Computed values

| formula | space group | case | method | remark | result | expt. |
|---|---|---|---|---|---|---|
| A-La2O3 | - | complex of La-site Al and an O self-interstitial, charge-state-specific ground-state geometry | DFT-r2SCAN | the pair may not be bound; not checked against measurements | charge-state transition level (+1/0) referenced to the VBM 0.41 eV; pressure derivative of the (+1/0) level position above the valence-band maximum -29 meV/GPa; ∂(E_CBM − ε(+1/0))/∂P 30 meV/GPa | - |
| an extra Al atom in amorphous SiOₓ with x = 1.5 | - | mean over cells' lowest sites | PBEsol on r²SCAN geometries | not checked against measurements; the glass is a bond-switching model; inside a band | charge-state transition level (+3/+1) referenced to the VBM -0.44 eV | - |
| interstitial Mo atom in porous organosilicate glass (SiCOH) with two methyls per three Si atoms | - | energetically preferred site of each cell, arithmetic mean over cells | DFT-r2SCAN | not checked against measurements; the glass is a bond-switching model | charge-state transition level (+2/+1) referenced to the VBM 1.58 eV; charge-state transition level (+1/0) referenced to the VBM 3.43 eV | - |
| Al7BN8 | Cm | In on Al's site, an ordered alloy, on the 4b site with 4 N neighbours at a mean 1.90 Å | DD-RSH-CAM | a charge may not be stable | charge-state transition level (+4/+3) referenced to the VBM 0.12 eV; charge-state transition level (+4/+3) under the CBM 5.80 eV | - |
| alpha-quartz SiO2 | P3221 | Na on Si's site | DFT-HSE06 | the host's gap may be too narrow | charge-state transition level (+1/-1) referenced to the VBM 2.92 eV; charge-state transition level (+1/-1) under the CBM 4.89 eV; charge-state transition level (-1/-3) referenced to the VBM 4.62 eV; charge-state transition level (-1/-3) under the CBM 3.19 eV | - |
| beta-Si3N4 | - | Si self-interstitial, net spin moment: 0 μB for charge +2, 1 μB for charge +1 | HISS | this method missed its lab check | charge-state transition level (+2/+1) referenced to the VBM 2.66 eV; charge-state transition level (+2/+1) under the CBM 3.96 eV | - |
| wurtzite AlN | P6_3mc | complex of Al-site B and a N vacancy, charge-state-specific ground-state geometry | DD-r²SCAN | not checked against measurements | charge-state transition level (+1/0) referenced to the VBM 5.11 eV; pressure derivative of the (+1/0) level position above the valence-band maximum -1 meV/GPa; ∂(E_CBM − ε(+1/0))/∂P 45 meV/GPa | - |
| tungstenite (WS2) | P6_3/mmc | W-site Sb | DD-RSH-CAM | this method missed its lab check | charge-state transition level (0/-1) referenced to the VBM 0.30 eV; charge-state transition level (0/-1) under the CBM 1.32 eV | - |
| α-AlF3 | R-3c | Al-site Cr | DFT-HSE06 | less sure for a partly filled d or f shell; the host's gap may be too narrow; this method missed its lab check | charge-state transition level (+1/0) referenced to the VBM 2.18 eV; charge-state transition level (+1/0) under the CBM 8.35 eV; charge-state transition level (0/-1) referenced to the VBM 7.91 eV; charge-state transition level (0/-1) under the CBM 2.62 eV | - |
| ceria (CeO2) | Fm-3m | As on O's site | DFT-HSE06 | r2SCAN misplaces the host's 4f levels; an unsure finite-size correction; the host's gap may be too narrow; not checked against measurements | charge-state transition level (+7/+5) referenced to the VBM 1.58 eV; charge-state transition level (+7/+5) under the CBM 2.05 eV | - |
| orthorhombic ordered Hf0.5Zr0.5O2 | Cmmm | As in an interstitial position | DD-RSH-CAM | a lower state may be missing; the guest may have taken a host atom's site; an unsure finite-size correction; this method missed its lab check | charge-state transition level (+5/+3) referenced to the VBM 3.04 eV; charge-state transition level (+5/+3) under the CBM 3.41 eV | - |
| tetragonal ordered Ge0.25Si0.75 | P-4m2 | Co in an interstitial position, ordered phase of the alloy | r²SCAN with HSE06 band edges | a lower state may be missing; less sure for a partly filled d or f shell; this method missed its lab check | charge-state transition level (+1/0) referenced to the VBM 0.77 eV; charge-state transition level (+1/0) under the CBM 0.15 eV | - |
| CuAu-ordered Ga0.5Al0.5As | P-4m2 | W in an interstitial position, ordered phase of the alloy | r²SCAN with HSE06 band edges | a lower state may be missing; spin-orbit coupling matters here, and is left out; less sure for a partly filled d or f shell; a charge may not be stable; an unsure finite-size correction | charge-state transition level (+3/+2) referenced to the VBM 0.01 eV; charge-state transition level (+3/+2) under the CBM 1.84 eV | - |
| monoclinic As2Se3 | C2/m | Se-site Sb, Wyckoff position 4i, 3-fold coordinated by As, average bond length 2.58 Å | r²SCAN+rVV10 with HSE06 band edges | this method missed its lab check | charge-state transition level (+1/-1) referenced to the VBM 0.32 eV; charge-state transition level (+1/-1) under the CBM 0.74 eV | - |
| O2_S substitutional complex in monolayer 1T-HfS2 without substrate | - | - | r²SCAN+rVV10 + spin-orbit coupling | the same atoms are lower as another defect; one charge is never the lowest in HSE06 (negative U); such values missed their lab check | charge-state transition level (+2/+1) referenced to the VBM -0.28 eV; charge-state transition level (+2/+1) under the CBM 1.84 eV; ε(+2/+1) − E_vac -6.92 eV; charge-state transition level (+1/0) referenced to the VBM -0.57 eV; charge-state transition level (+1/0) under the CBM 2.14 eV; ε(+1/0) − E_vac -7.21 eV | - |
| 3C-SiC | F-43m | Rh on Si's site, in its lowest form at each charge | DFT-r2SCAN | not checked against measurements | charge-state transition level (+1/0) referenced to the VBM 1.38 eV; pressure derivative of the (+1/0) level position above the valence-band maximum 4 meV/GPa; ∂(E_CBM − ε(+1/0))/∂P -7 meV/GPa | - |
| monoclinic HfO2 | P21/c | Se on O's site, on the 4e site with 3 Hf + 1 O neighbours at a mean 2.19 Å | DFT-HSE06 | an unsure finite-size correction; the host's gap may be too narrow | charge-state transition level (+6/+4) referenced to the VBM 0.75 eV; charge-state transition level (+6/+4) under the CBM 4.93 eV | - |
| S-site Ge in free-standing 2H-MoS2 single layer | - | - | r²SCAN+rVV10 + spin-orbit coupling | such values missed their lab check | charge-state transition level (+1/0) referenced to the VBM -0.07 eV; charge-state transition level (+1/0) under the CBM 1.80 eV; ε(+1/0) − E_vac -6.19 eV; charge-state transition level (0/-1) referenced to the VBM 1.02 eV; charge-state transition level (0/-1) under the CBM 0.71 eV; ε(0/-1) − E_vac -5.11 eV | - |
| tetragonal HfSiO4 | I4_1/amd | Si vacancy, net spin moment: 2 μB for charge 0, 1 μB for charge -1 | DD-r²SCAN | the same atoms are lower as another defect | charge-state transition level (0/-1) referenced to the VBM 3.02 eV; charge-state transition level (0/-1) under the CBM 5.57 eV | - |
| Se-site Au in free-standing 2H-WSe2 single layer | - | - | rev-vdW-DF2 | such values missed their lab check | charge-state transition level (+1/0) referenced to the VBM 0.55 eV; charge-state transition level (+1/0) under the CBM 1.05 eV; ε(+1/0) − E_vac -4.77 eV; charge-state transition level (0/-1) referenced to the VBM 1.50 eV; charge-state transition level (0/-1) under the CBM 0.10 eV; ε(0/-1) − E_vac -3.81 eV | - |
| rutile GeO2 | - | Ge-site Zn, charge-state-specific ground-state geometry | DD-r²SCAN | not checked against measurements | charge-state transition level (0/-1) referenced to the VBM 1.24 eV; pressure derivative of the (0/-1) level position above the valence-band maximum -19 meV/GPa; ∂(E_CBM − ε(0/-1))/∂P 71 meV/GPa | - |
| β-Ga2O3 | - | Ga-site Ir, Wyckoff position 4i, 6-fold coordinated by O, average bond length 2.00 Å | DD-RSH-CAM | spin-orbit coupling matters here, and is left out; less sure for a partly filled d or f shell; the host's gap may be too wide | charge-state transition level (+2/+1) referenced to the VBM 1.84 eV; charge-state transition level (+2/+1) under the CBM 3.90 eV; charge-state transition level (+1/0) referenced to the VBM 3.18 eV; charge-state transition level (+1/0) under the CBM 2.57 eV | Ga2O3 (C2/m): defect level below the conduction band 2.25 eV (single crystal, for Ir, deep donor, Ir3+/Ir4+, Ga(II) site, optical threshold, photoinduced IR absorption) |
| O at an interstitial site in amorphous In-Ga-Zn oxide (In:Ga:Zn = 5:1:3 at. ratio) | - | at a site where it rests at charge 0 as a peroxide ion, with O bonded to Ga at 1.92 Å, In at 2.46 Å, In at 2.61 Å, and O bonded to Zn at 2.11 Å, In at 2.15 Å | DFT-HSE06 | a learned potential made the glass; not checked against measurements, and a related check on crystals missed; one site in one model | charge-state transition level (0/-2) referenced to the VBM 1.30 eV | - |
| zinc-blende ZnSe | F-43m | Zn-site As | r²SCAN with HSE06 band edges | a charge may not be stable; the host's gap may be too narrow | charge-state transition level (+2/+1) referenced to the VBM 0.08 eV; charge-state transition level (+2/+1) under the CBM 2.34 eV | - |
| alpha-Al2O3 | R-3c | Cd on Al's site, in its lowest form at each charge | DFT-r2SCAN | not checked against measurements | charge-state transition level (0/-1) referenced to the VBM 0.94 eV; pressure derivative of the (0/-1) level position above the valence-band maximum 7 meV/GPa; ∂(E_CBM − ε(0/-1))/∂P 42 meV/GPa | - |
| O at an interstitial site in amorphous In-Ga-Zn oxide (In:Ga:Zn = 5:1:6 at. ratio) | - | at a site where it rests at charge 0 as a peroxide ion, with O bonded to In at 2.20 Å, In at 2.28 Å, In at 2.55 Å, and O bonded to In at 2.23 Å, In at 2.28 Å, Zn at 2.40 Å | DFT-r2SCAN | a learned potential made the glass; not checked against measurements, and a related check on crystals missed; one site in one model; includes a lasting rearrangement of the glass | charge-state transition level (0/-2) referenced to the VBM 0.61 eV | - |
| tetragonal ZrO2 | - | Zr-site Nb | G0W0@r²SCAN + r²SCAN relaxation energies | less sure for a partly filled d or f shell; the host's gap may be too narrow; not converged with the cell's size; not checked against measurements | charge-state transition level (+1/0) referenced to the VBM 4.21 eV | - |
| sulfur atom replacing selenium in a free-standing 1T-ZrSe2 monolayer | - | - | r²SCAN+rVV10 | such values missed their lab check | charge-state transition level (+2/0) referenced to the VBM -0.74 eV; charge-state transition level (+2/0) under the CBM 1.58 eV; ε(+2/0) − E_vac -6.73 eV | - |
| ζ-Nb2O5 | - | Cl in an interstitial position | r²SCAN with HSE06 band edges | a lower state may be missing; an unsure finite-size correction; the host's gap is unsure | charge-state transition level (+5/+1) referenced to the VBM 1.42 eV; charge-state transition level (+5/+1) under the CBM 2.64 eV | - |
| Cr on B's site in free-standing monolayer h-BN | - | - | r²SCAN+rVV10 | such values missed their lab check | charge-state transition level (+1/0) referenced to the VBM -0.27 eV; ε(+1/0) − E_vac -6.32 eV; charge-state transition level (0/-1) referenced to the VBM 4.54 eV; ε(0/-1) − E_vac -1.50 eV | - |
| O2_S substitutional complex in monolayer 1T-PtS2 without substrate | - | - | r²SCAN+rVV10 | such values missed their lab check | charge-state transition level (+1/0) referenced to the VBM -0.28 eV; charge-state transition level (+1/0) under the CBM 2.34 eV; ε(+1/0) − E_vac -6.96 eV; charge-state transition level (0/-1) referenced to the VBM 2.33 eV; charge-state transition level (0/-1) under the CBM -0.27 eV; ε(0/-1) − E_vac -4.35 eV | - |
| N on O's site in amorphous InGaZnO4 of low density (5.53 g/cm³) | - | at an O site originally bonded to Ga at 1.85 Å, Zn at 1.87 Å, Zn at 1.97 Å | DFT-r2SCAN | a learned potential made the glass; not checked against measurements, and a related check on crystals missed; one site in one model; in a larger cell the conduction band may take its electrons | charge-state transition level (+1/-1) referenced to the VBM 1.23 eV | - |